HSE predicts that MnCr2Te4 (P-1) has a maximum spin magnetic moment on a single atom of 4.571 μB.

GGA-PBEsol predicts that KLiSe (Pnma) has an ε(0) of 10.